| compound | case | method | remark | result |
|---|---|---|---|---|
| amorphous Si0.7Y0.3O1.85/4H-SiC | - | r2SCAN with hybrid band edges | a learned potential made the glass; this method failed a lab check: barrier for electrons | band offset CBM(Si0.7Y0.3O1.85) − CBM(4H-SiC) 1.962 eV |
| Cr(110) on Si-ended Ti3SiC2(0001) (312 MAX structure) | - | r2SCAN+rVV10 | this method failed its lab check | interfacial cleavage energy 3.91 J/m2; interfacial work of adhesion (bounded above by 2γ of the metal) 3.91 J/m2 |
| Fd-3m LaMg2(111) on a R-3m B6O(0001) substrate | - | r2SCAN+rVV10 with HSE06 band edges | this method failed a lab check: a barrier's change between two metals on one substrate | n-type Schottky barrier 0.07 eV; p-type Schottky barrier 2.74 eV |
| ReTi gate on amorphous Al2O3 | - | r2SCAN | a learned potential made the glass; this method failed a lab check: effective work function on HfO₂ | Φ_m,eff 3.901 eV |
| GaZr gate on amorphous HfO2 | - | r2SCAN | a learned potential made the glass | work function of the metal surface exposed by separating the interface 3.514 eV; work of adhesion W_ad for rigid separation 2.234 J/m2 |
| film of R32 Ni3S2(01-12) on Ima2 Sr2In2O5(100) | - | r2SCAN+rVV10 | - | shortest distance across the interface 1.82 angstrom |
| R-3m CdCN2(01-12) on P4/nmm PrOCl(001) | - | r2SCAN+rVV10 with HSE06 band edges | 4f levels left out | band offset VBM(CdCN2) − VBM(PrOCl) 2.52 eV; band offset CBM(CdCN2) − CBM(PrOCl) 0.23 eV |
| amorphous Ta0.6Si0.4O2.3/GaN | - | r2SCAN with hybrid band edges | a learned potential made the glass | band offset VBM(GaN) − VBM(Ta0.6Si0.4O2.3) 1.401 eV |
| Si_Ga substitutional defect at the interface between NiAl(001) and GaAs(001) | 1.56·10¹⁴ at./cm² | r2SCAN | a lone dopant may differ; an idealized interface; this method failed its lab check on Si and Ge | energy change on moving the impurity from the main interface site to the Ga site in the bulk of GaAs 0.76 eV; energy at the Ga site in the sixth atomic layer of GaAs relative to the main interface site 0.53 eV; ΔE vs. main interface site (Ga site, GaAs atomic layer 4) 0.29 eV; energy for Ga-site substitution in the second GaAs atomic layer with respect to the main interfacial site 0.00 eV |
| amorphous Ti0.1Zr0.9O2/monolayer MoSe2 | - | r2SCAN | a learned potential made the glass; this method failed its lab check | density of the dielectric 5.157 g/cm³; ε_∞ of the gate dielectric 4.598 |
| film of P-4m2 AlGaAs2(112) [zincblende (110)] on P6_3/mmc WS2(0001) | - | r2SCAN+rVV10 | - | work of separation (WoS) 0.25 J/m2; shortest distance across the interface 3.39 angstrom; interface dipole potential step ΔV -0.03 eV |
| Mo2C contact on diamond(001) | - | r2SCAN with HSE06 band edges | this method failed its lab check | n-type Schottky barrier 3.93 eV; p-type Schottky barrier 1.37 eV |
| Ir(111) deposited on Sr-terminated SrHfO3(010) | - | r2SCAN+rVV10 | - | equilibrium interface separation d_eq 2.36 angstrom |
| PtGe contact on ZnS(110) | - | r2SCAN with HSE06 band edges | this method failed a lab check: a barrier's change between two contacts on one III–V crystal; this method failed a lab check: a barrier's change between two nitrides or other such compounds on Si or Ge | n-type Schottky barrier 1.57 eV; p-type Schottky barrier 1.78 eV |
| Nb5Si3 contact on Si(001), with Zr segregation | - | r2SCAN | - | interface energy E_int 1.11 J/m2 |
| Ti(Ag) alloy at 750 K | - | r2SCAN | - | grain boundary segregation free energy -0.261 eV; grain boundary segregation energy for the lowest-energy site -0.220 eV; volume change per dissolved impurity atom -0.794 Å3 |